Computed values

PW6B95-D3(BJ)//ωB97X-D3(BJ) run on gas-phase abstraction Ir(EtCp)(chd) + CH3 → Ir(cyclo[C(CHCH3)CHCHCHCH])(chd) + CH4, chd: 1,3-cyclohexadiene (remark: the same calculation in ωB97M-V missed its lab check on transition metals' reaction enthalpies) finished: ΔH of reaction at 298 K = -71.9 kJ mol⁻¹
r²SCAN with HSE06 band edges run on cubic SrTiO3 (Pm-3m), tungsten in an interstitial position (W_i), under the most favourable growth conditions for the dopant, Δμ_W = 0 eV relative to the elemental phase (remark: a lower state may be missing; not checked against measurements) finished: ΔE_f(q = +5) with the Fermi energy at the VBM = -7.04 eV, ΔE_f(q = +4) with the Fermi energy at the VBM = -4.33 eV, ΔE_f(q = +3) with the Fermi energy at the VBM = -1.41 eV, ΔE_f(q = +1) with the Fermi energy at the VBM = 4.31 eV, ΔE_f(q = 0) with the Fermi energy at the VBM = 7.36 eV
r²SCAN+rVV10 run on polar orthorhombic HfO2 (space group 29) with a cation-site Ti fraction of 6.25%, (111) film, -3% biaxial strain, Hf30Ti2O64 SQS cell, homogeneous polarization switching via the tetragonal phase finished: V_TS per cation = 32.68 Å3, computed E_g (at the transition state) = 3.34 eV
r²SCAN on r²SCAN+rVV10 geometries run on amorphous silicon oxyfluoride (SiOF) whose F atomic fraction is 7% (represented by Si36F8O68), one HF molecule, guest in the most stable position of one cell, its centre 2.61 Å from the nearest atom of the empty glass, nearest guest–host pair H–O at 1.71 Å (remark: not checked against measurements; the glass is a bond-switching model) finished: incorporation energy E_inc (free-gas reference, negative means bound) = -0.34 eV
r²SCAN+rVV10 run on (2×1) Si(100) with Cl on every dimer atom, one each, etch step (*Ge)2(*GeCl)SiCl + HCl(g) → (*Ge)2SiCl2 + *GeHCl (HCl breaking the Si-Ge dimer bond; Ge in place of three of the site's Si neighbours), 1.18 nm² slab cell (remark: this method missed its lab check on barriers) finished: activation energy E_a, referenced to the adsorbed state = 1.72 eV, transition-state energy vs. reactants at infinite separation = 1.54 eV, reverse reaction barrier = 1.48 eV
r²SCAN-D4/SMD//B3LYP-D4 with 12 explicit outer waters run on [WO4]²⁻(aq) + C4H6O6(aq) ⇌ [WO2(C4H3O6)(OH)(H2O)]²⁻(aq), ligand, in any protonation state: L-tartrate (remark: not checked against measurements, and ωB97M-V/SMD's mean absolute error on binding constants is 1.8 log units) finished: log K at 25 °C = 6.9
r²SCAN-D4//ωB97X-D3(BJ) run on unimolecular gas-phase decomposition of MnCl(CO)2 to MnCl(CO) + CO (remark: not checked against measurements) finished: BDE at 0 K = 0.86 eV
harmonic transition-state theory on rev-vdW-DF2 run on the reaction CH3CHCH* → CH2CHCH* + H* on Si-terminated hexagonal MoSi2(10-11) (remark: this method missed its lab check on barriers) finished: log₁₀ of the forward rate constant k_f (s⁻¹) at 200 °C = 1.4, log₁₀ of the forward rate constant k_f (s⁻¹) at 300 °C = 3.4, log₁₀ of the forward rate constant k_f (s⁻¹) at 400 °C = 4.8, log₁₀(k_−1/s⁻¹), reverse step, per site with θ = 1 for each reacting adsorbate, T = 300 °C = 3.1
transition-state theory on HSE06-D3(BJ)//r²SCAN+rVV10 run on amorphous MoO3 surface bearing 4.1 OH groups per square nanometer, a model of the native oxide on Mo metal, Hf(NO3)4 adsorbed, at a gas pressure of 10 Pa, in a 1.46 nm² simulation cell (remark: not checked against measurements; one patch of a glass that a learned potential made) finished: log10 of the equilibrium fractional coverage by the intact molecule at 250 °C, ignoring reactions = -8.2
ωB97X-D3(BJ) run on TS for the homogeneous vapor-phase exchange of ligands that converts Ga(CH3)3 and SiH(CH3)3 into GaH(CH3)2 and Si(CH3)4, on the S = 0 spin surface finished: incipient Si–C bond distance = 2.44 Å, MBO of the forming Si–C bond = 0.42
optB88-vdW//rev-vdW-DF2 run on the reaction Mo((CH3)3CN)2(NH)* → Mo((CH3)3CN)2* + NH* on Mo/N-terminated β-Mo2N(001) (remark: the same calculation in rev-vdW-DF2 missed its lab check) finished: barrier height from the adsorbed reactant to the transition state = 1.11 eV
r2SCAN run on β-Si3N4, arsenic replacing silicon (As_Si) finished: distance between As and its nearest neighbor N in the -1 charge state = 1.86 Å, displacement of As from the lattice site in charge state -1 = 1.51 Å, distance between As and its nearest neighbor N in the -3 charge state = 1.93 Å, displacement of As from the lattice site in charge state -3 = 1.86 Å
ωB97X-D3(BJ) run on gaseous Ti(CF3)(OMe)3⁻, doublet, anion of: trimethoxo(trifluoromethyl)titanium finished: r(Ti-C) (center to ligand) = 2.231 Å, shortest Ti–O bond length (central atom to ligand) = 1.879 Å, longest Ti–O distance from the central atom to a ligand = 1.908 Å, smallest carbon–titanium–oxygen angle = 103 °, maximum C–Ti–O valence angle = 105 °, minimum O-Ti-O angle = 109 °
HSE06 + Boltzmann transport with a constant mean free path run on TaNiP (Pnma), r2SCAN structure, axes b < a < c (remark: not checked against measurements) finished: orbital magnetoresistance with the field perpendicular to the current (three-axis average, field × mean free path = 100 T nm) = 7.8 %, orbital magnetoresistance with the field perpendicular to the current (three-axis average, field × mean free path = 1000 T nm) = 210 %, orbital contribution to the longitudinal magnetoresistance at Bλ = 100 T nm, averaged over x, y and z = 4.2 %, orbital contribution to the longitudinal magnetoresistance at Bλ = 1000 T nm, averaged over x, y and z = 45 %
B3LYP-D4/C-PCM run on the first intermediate in the aqueous cleavage of the Ge-H bond of Ge(SiH3)(OH)2-H (a cluster model of SiGe) by F⁻, 3 further explicit waters, etchant at 1 mol/L, associative path; at this point: adduct finished: length of the Ge–H bond to the leaving group = 1.539 Å, germanium–fluorine distance in the new bond = 2.134 Å, angle θ between the newly formed bond and the bond to the leaving group (LG) = 85 °
ωB97M-V/SMD//B3LYP-D4 run on the aqueous oxidation of the In-Sb bond of InCl2(H2O)-SbH2 (a cluster model of InSb) by H2O2, 3 further explicit waters, etchant at 1 mol/L, multistep oxidation (remark: this method missed its lab check; probably too high, as this functional overestimates saddles with a long O-O bond; includes the metal's uptake of water; the metal may hold too few waters) finished: Gibbs energy of the first transition state relative to the separated reactants (Sb-O forms, O-O breaks and 3 H transfers, 25 °C) = 122.5 kJ/mol
PBEsol run on theta-CuAl2, r2SCAN lattice parameters and atomic positions finished: Sharvin conductance per unit area through the (001) plane = 1.13 ×10¹⁵ S/m², Sharvin conductance per unit area through the (100) plane = 0.962 ×10¹⁵ S/m², Sharvin conductance per unit area through the (110) plane = 0.920 ×10¹⁵ S/m², Sharvin conductance per unit area through the (101) plane = 1.01 ×10¹⁵ S/m², Sharvin conductance per unit area through the (111) plane = 1.00 ×10¹⁵ S/m²
r²SCAN+rVV10 with HSE06 band edges run on 2H-MoTe2, aluminum replacing molybdenum (Al_Mo) (remark: a charge may not be stable; such peaks were too low in GaN; this method missed its lab check on levels) finished: photoluminescence peak energy for radiative recombination of a conduction-band electron with the defect in charge state 0 = 0.52 eV
LDA run on wurtzite GaN doped with 16.7% Y on the cation sites, (0001)-oriented film at -2% biaxial strain, single Ga40Y8N48 special quasirandom structure, monodomain (remark: not checked against measurements) finished: stiffness coefficient C11 = 308 GPa, stiffness coefficient C12 = 156 GPa, stiffness coefficient C13 = 128 GPa, stiffness coefficient C33 = 324 GPa, stiffness coefficient C44 = 66 GPa
rev-vdW-DF2 run on adlayer of iPr-amd on Ni/Si-terminated NiSi(010) (axes b < a < c), 1.73 nm² cell, iPr-amd: N,N'-diisopropylacetamidinate (remark: not checked against measurements; a forced packing, past saturation) finished: average formation energy ΔE_form per adsorbed species at 2.3 adsorbates/nm², with gaseous CH4, NH3 and H2 as references = 5.78 eV
HSE06 run on O-vacancy defect in an a-In-Ga-O film composition of In:Ga = 1:2 (atomic), sample-averaged (remark: a learned potential made the glass; not checked against measurements; the RPA puts such levels lower in energy) finished: energy of the conduction band minimum relative to the (+2/0) transition level, between each charge state's most favourable site = -0.13 eV
RPBE run on Co ad-cluster of 5 atoms on Al(111), lowest-energy structure found, unreacted with the surface (remark: the same calculation in r2SCAN+rVV10 missed its lab check; rests on an intact structure that is metastable against reacting with the surface) finished: energy released per atom when isolated adatoms aggregate into the cluster (positive if exothermic) = 0.50 eV, excess energy per atom relative to the bulk metal = 0.73 eV, E_bind per atom, free-atom reference (positive = stable) = 3.62 eV, dissociation energy into adsorbed 3-atom and 2-atom clusters = 0.72 eV
rev-vdW-DF2 run on CH3Cl(ads) → CH3(ads) + Cl(ads) on Si-terminated NbSi2(10-12) finished: C-Cl bond length in the transition state (breaking bond) = 2.39 Å, rigid-slab imaginary frequency at the first-order saddle point, given as a positive number = 307 cm-1, q_Bader(ads) at the TS = -0.45 e, ZPE correction to the forward barrier = -0.11 eV
r²SCAN+rVV10 run on Ru(0001) (clean surface), reaction [C6H6N]* + Ru(cymene)(chd) → [C6H6N]Ru(cymene)* + chd (Ru(cymene)(chd) = (1,3-cyclohexadiene)(p-cymene)ruthenium) at a full inhibitor layer of aniline (bound by aniline → C6H6N* + ½ H2; 1.9 per nm²), less one molecule per cell,, in-plane cell area 1.57 nm² (remark: not checked against measurements) finished: ΔE, separated reactants → adsorbed products = -1.58 eV
r2SCAN run on ZrO2:La (Pca2₁, 6.25% cation-site substitution, 1.56% of O sites vacant for charge balance), (111) layer strained biaxially by 0%, random alloy modelled by a single Zr30La2O63 SQS, no domain walls, long axis as 1 and polarization direction as 3, fluorite taken as the nonpolar reference (remark: not checked against measurements) finished: stiffness coefficient C11 = 318 GPa, stiffness coefficient C22 = 352 GPa, stiffness coefficient C33 = 356 GPa, stiffness coefficient C23 = 120 GPa, stiffness coefficient C13 = 98 GPa, stiffness coefficient C12 = 123 GPa
transition-state theory on CCSD(T)//PBE0-D3(BJ) run on gas-phase reaction InCl2(OMe) → InHCl2 + HCHO (remark: not checked against measurements) finished: log10 of the first-order rate coefficient at the high-pressure limit, in s⁻¹, at 200 °C = -3.2, log10 of the first-order rate coefficient at the high-pressure limit, in s⁻¹, at 300 °C = -0.4, log10 of the first-order rate coefficient at the high-pressure limit, in s⁻¹, at 400 °C = 1.6
ωB97M-V//ωB97X-D3(BJ) run on the gas-phase dissociative electron attachment e⁻ + CCl2I2 → CClI2 + Cl⁻ (remark: not checked against measurements) finished: thermochemical threshold E_th(0 K) = -0.71 eV
ωB97M-V//ωB97X-D3(BJ) run on the gas-phase dissociative ionization e⁻ + InMe2(NCO) → InMe(NCO) + CH3⁺ + 2 e⁻ (remark: not checked against measurements) finished: thermochemical threshold E_th(0 K) = 12.46 eV
r2SCAN run on amorphous In-Ga-Zn oxide (In:Ga:Zn = 1:3:2), O atom (bonded to 1 In and 3 Zn at 2.02 to 2.10 Å), defect-free, quenched sample 4 (remark: such values missed their lab check; a learned potential made the glass) finished: ¹⁷O C_Q = -1.94 MHz, η_Q = 0.69
RPBE + dilute-defect thermodynamics run on orthorhombic Al6Re (Cmcm), rhenium on the aluminum site (Re_Al), one of 8 equivalent ..m sites per conventional cell (remark: not checked against measurements) finished: effective formation energy at 300 °C in the stoichiometric crystal = 2.89 eV, apparent activation energy of defect formation at 300 °C for a 0.2 at.% Al excess = 4.06 eV, apparent activation energy of defect formation at 300 °C for a 0.2 at.% Re excess = 1.05 eV
LDA run on a 5-layer stack of WS2 in AbA CaC BcB CaC AcA stacking, sites lettered from the bottom, anions in capitals (remark: not checked against measurements; the LDA lacks long-range dispersion) finished: binding energy per interface between layers = 12.24 meV/Å^2
RPBE//r²SCAN+rVV10 run on H-covered 4H-SiC(000-1), reaction SiH2Cl2(g) + H* → SiH2Cl* + HCl(g) (exchange with a surface group; the two bonds swap partners) at a surface C atom, 0.98 nm² cell (remark: not checked against measurements) finished: forward barrier from the adsorbed state = 3.07 eV, relative energy of the TS (separated reactants = 0) = 3.21 eV, backward activation energy from the adsorbed product complex = 2.20 eV, overall barrier for reaction and desorption, taken as the largest uphill energy difference from any earlier to any later state = 3.21 eV